Formula, Symmetry, Method, Bulk resistivity times mean free path along the axis where the product is largest [×10⁻¹⁶ Ω m²]
Sc2V4Zn3C3, C2/c, r2SCAN, 32.3
Ca3Au2Ge4, C2/m, r2SCAN, 45.6